Q: What does r2SCAN+rVV10 give for a shorted capacitor of wurtzite Al0.67Sc0.33N (0001) between NbO2-ended SrNbO3(001) electrodes (8 cation planes thick, ordered alloy with zigzag chains of the rarer cation, cubic perovskite SrNbO3 strained to fit the film, abrupt single-domain model, polarity named as it started, planes counted from the interface that the polarization points away from) (remark: not checked against measurements; the film didn't stay uniform, so its phase and any polarization are only the starting ones)?
A: The local density of states at the Fermi energy in cation plane 1 is 0.015 per eV per cation, the local density of states at the Fermi energy in cation plane 2 is 0.00091 per eV per cation, the local density of states at the Fermi energy in cation plane 3 is 9.6e-05 per eV per cation, the local density of states at the Fermi energy in cation plane 4 is 3.6e-05 per eV per cation, the local density of states at the Fermi energy in cation plane 5 is 0.00011 per eV per cation and the local density of states at the Fermi energy in cation plane 6 is 0.00075 per eV per cation.

Task: estimate the r2SCAN+rVV10 result for a shorted FeCAP made of (001)-oriented Pca21 Hf0.5Zr0.5O2 and Mo(110) electrodes (8 cation planes thick, ordered alloy, bcc Mo strained to fit the film, abrupt single-domain model, polarization counted from cubic fluorite, with La in place of all the outermost cations and 1/2 O removed for each outermost cation at its top interface, polarized toward the top interface, planes counted from the interface that the polarization points away from) (remark: not checked against measurements).
Answer: local density of states at the Fermi energy in cation plane 1 0.094 per eV per cation, local density of states at the Fermi energy in cation plane 2 0.0058 per eV per cation, local density of states at the Fermi energy in cation plane 3 0.00031 per eV per cation, local density of states at the Fermi energy in cation plane 4 2.8e-05 per eV per cation, local density of states at the Fermi energy in cation plane 5 4.5e-05 per eV per cation and local density of states at the Fermi energy in cation plane 6 0.00059 per eV per cation

Task: estimate the r2SCAN+rVV10 result for a wurtzite Al0.67Sc0.33N(0001) capacitor with Zr(0001) electrodes under short-circuit boundary conditions (8 cation planes thick, ordered alloy with zigzag chains of the rarer cation, hcp Zr strained to fit the film, single domain, planes counted from the interface that the polarization points away from) (remark: not checked against measurements; an interface reacted).
Answer: local density of states at the Fermi energy in cation plane 1 0.13 per eV per cation, local density of states at the Fermi energy in cation plane 2 0.041 per eV per cation, local density of states at the Fermi energy in cation plane 3 0.0087 per eV per cation, local density of states at the Fermi energy in cation plane 4 0.0019 per eV per cation, local density of states at the Fermi energy in cation plane 5 0.00092 per eV per cation and local density of states at the Fermi energy in cation plane 6 0.0053 per eV per cation

Task: estimate the r2SCAN+rVV10 result for the short-circuited V/BaTiO3/V heterostructure (tetragonal P4mm film, all layers (001)-oriented) (16 cation planes thick, ending in TiO2 below and BaO above, bcc V strained to fit the film, abrupt single-domain model, polarized away from the top interface, planes counted from the interface that the polarization points away from) (remark: not checked against measurements; the electrode is strained by up to 5.9%).
Answer: local density of states at the Fermi energy in cation plane 1 0.031 per eV per cation, local density of states at the Fermi energy in cation plane 2 0.57 per eV per cation, local density of states at the Fermi energy in cation plane 3 0.0063 per eV per cation, local density of states at the Fermi energy in cation plane 4 0.47 per eV per cation, local density of states at the Fermi energy in cation plane 5 0.0047 per eV per cation and local density of states at the Fermi energy in cation plane 6 0.28 per eV per cation

Task: estimate the r2SCAN+rVV10 result for a shorted capacitor of wurtzite Al0.67Sc0.33N (0001) between Ta-ended TaC(111) electrodes (8 cation planes thick, ordered alloy with zigzag chains of the rarer cation, rock-salt TaC strained to fit the film, abrupt single-domain model, planes counted from the interface that the polarization points away from) (remark: not checked against measurements).
Answer: local density of states at the Fermi energy in cation plane 1 0.085 per eV per cation, local density of states at the Fermi energy in cation plane 2 0.010 per eV per cation, local density of states at the Fermi energy in cation plane 3 0.0017 per eV per cation, local density of states at the Fermi energy in cation plane 4 0.00053 per eV per cation, local density of states at the Fermi energy in cation plane 5 0.0011 per eV per cation and local density of states at the Fermi energy in cation plane 6 0.0040 per eV per cation

Task: estimate the r2SCAN+rVV10 result for a shorted capacitor of wurtzite Al0.67Sc0.33N (0001) between Pt(111) electrodes (8 cation planes thick, ordered alloy with zigzag chains of the rarer cation, fcc Pt strained to fit the film, abrupt single-domain model, with Mg in place of all the outermost cations at its top interface, polarized away from the top interface, planes counted from the interface that the polarization points away from) (remark: not checked against measurements).
Answer: local density of states at the Fermi energy in cation plane 1 0.015 per eV per cation, local density of states at the Fermi energy in cation plane 2 0.0016 per eV per cation, local density of states at the Fermi energy in cation plane 3 0.00037 per eV per cation, local density of states at the Fermi energy in cation plane 4 9.8e-05 per eV per cation, local density of states at the Fermi energy in cation plane 5 0.00033 per eV per cation and local density of states at the Fermi energy in cation plane 6 0.00074 per eV per cation

Task: estimate the r2SCAN+rVV10 result for polar o-phase (Pca21) Hf0.5Zr0.5O2(001) with CoAl(110) top and bottom contacts shorted together (8 cation planes thick, ordered alloy, CsCl-type CoAl strained to fit the film, abrupt single-domain model, polarization counted from cubic fluorite, planes counted from the interface that the polarization points away from) (remark: not checked against measurements; the electrode is strained by up to 6.9%).
Answer: local density of states at the Fermi energy in cation plane 1 0.031 per eV per cation, local density of states at the Fermi energy in cation plane 2 0.0021 per eV per cation, local density of states at the Fermi energy in cation plane 3 9.5e-05 per eV per cation, local density of states at the Fermi energy in cation plane 4 9.1e-06 per eV per cation, local density of states at the Fermi energy in cation plane 5 2.5e-05 per eV per cation and local density of states at the Fermi energy in cation plane 6 0.00036 per eV per cation

Task: estimate the r2SCAN+rVV10 result for an orthorhombic (Pca2_1) Hf0.5Zr0.5O2(001) ferroelectric capacitor with Ti-terminated TiN(111) electrodes at zero bias (8 cation planes thick, ordered alloy, rock-salt TiN strained to fit the film, abrupt single-domain model, polarization counted from cubic fluorite, planes counted from the interface that the polarization points away from) (remark: not checked against measurements; the film became distorted at an interface).
Answer: local density of states at the Fermi energy in cation plane 1 0.24 per eV per cation, local density of states at the Fermi energy in cation plane 2 0.014 per eV per cation, local density of states at the Fermi energy in cation plane 3 0.0020 per eV per cation, local density of states at the Fermi energy in cation plane 4 0.00033 per eV per cation, local density of states at the Fermi energy in cation plane 5 0.0012 per eV per cation and local density of states at the Fermi energy in cation plane 6 0.015 per eV per cation

Task: estimate the r2SCAN+rVV10 result for polar o-phase (Pca21) ZrO2(001) with NiAl(110) top and bottom contacts shorted together (8 cation monolayers, CsCl-structured NiAl epitaxially strained to the film, atomically sharp interfaces, single domain, P measured from cubic fluorite, layers counted from the interface P points away from) (remark: not checked against measurements; the electrode is strained by up to 7.8%; an electrode reconstructed).
Answer: local density of states at the Fermi energy in cation plane 1 0.030 per eV per cation, local density of states at the Fermi energy in cation plane 2 0.0014 per eV per cation, local density of states at the Fermi energy in cation plane 3 0.00013 per eV per cation, local density of states at the Fermi energy in cation plane 4 1.4e-05 per eV per cation, local density of states at the Fermi energy in cation plane 5 6.7e-05 per eV per cation and local density of states at the Fermi energy in cation plane 6 0.00089 per eV per cation

Q: What does r2SCAN+rVV10 give for a shorted capacitor of tetragonal (P4mm) KNbO3 (001) between Al(001) electrodes (16 cation planes thick, ending in NbO2 below and KO above, fcc Al strained to fit the film, abrupt single-domain model, polarized toward the top interface, planes counted from the interface that the polarization points away from) (remark: not checked against measurements; an electrode reconstructed)?
A: The local density of states at the Fermi energy in cation plane 1 is 0.35 per eV per cation, the local density of states at the Fermi energy in cation plane 2 is 0.0066 per eV per cation, the local density of states at the Fermi energy in cation plane 3 is 0.48 per eV per cation, the local density of states at the Fermi energy in cation plane 4 is 0.0053 per eV per cation, the local density of states at the Fermi energy in cation plane 5 is 0.30 per eV per cation and the local density of states at the Fermi energy in cation plane 6 is 0.0041 per eV per cation.

Q: What does r2SCAN+rVV10 give for a shorted capacitor of tetragonal (P4mm) PbTiO3 (001) between Pt(001) electrodes (17 cation planes thick, ending in TiO2, fcc Pt strained to fit the film, abrupt single-domain model, with Hf in place of all the outermost cations at its top interface, polarized away from the top interface, planes counted from the interface that the polarization points away from) (remark: not checked against measurements)?
A: The local density of states at the Fermi energy in cation plane 1 is 0.029 per eV per cation, the local density of states at the Fermi energy in cation plane 2 is 0.0039 per eV per cation, the local density of states at the Fermi energy in cation plane 3 is 0.0014 per eV per cation, the local density of states at the Fermi energy in cation plane 4 is 7.3e-05 per eV per cation, the local density of states at the Fermi energy in cation plane 5 is 2e-05 per eV per cation and the local density of states at the Fermi energy in cation plane 6 is 2.4e-06 per eV per cation.

Task: estimate the r2SCAN+rVV10 result for a shorted capacitor of wurtzite Ga0.67Sc0.33N (0001) between Ti(0001) electrodes (8 cation planes thick, ordered alloy with zigzag chains of the rarer cation, hcp Ti strained to fit the film, single domain, planes counted from the interface that the polarization points away from) (remark: not checked against measurements; an electrode reconstructed; an interface reacted).
Answer: local density of states at the Fermi energy in cation plane 1 0.16 per eV per cation, local density of states at the Fermi energy in cation plane 2 0.013 per eV per cation, local density of states at the Fermi energy in cation plane 3 0.0013 per eV per cation, local density of states at the Fermi energy in cation plane 4 0.00034 per eV per cation, local density of states at the Fermi energy in cation plane 5 0.0012 per eV per cation and local density of states at the Fermi energy in cation plane 6 0.010 per eV per cation

Task: estimate the r2SCAN+rVV10 result for a short-circuited thin-film capacitor of (001)-oriented P4mm BaTiO3 contacted by the SrO planes of two SrRuO3(001) electrodes (9 cation planes thick, ending in TiO2, cubic perovskite SrRuO3 strained to fit the film, abrupt single-domain model, polarity named as it started, planes counted from the interface that the polarization points away from) (remark: not checked against measurements; the film lost most of its polarization as it relaxed).
Answer: local density of states at the Fermi energy in cation plane 1 0.052 per eV per cation, local density of states at the Fermi energy in cation plane 2 0.0014 per eV per cation, local density of states at the Fermi energy in cation plane 3 0.0032 per eV per cation, local density of states at the Fermi energy in cation plane 4 4.1e-05 per eV per cation, local density of states at the Fermi energy in cation plane 5 0.00080 per eV per cation and local density of states at the Fermi energy in cation plane 6 3.9e-05 per eV per cation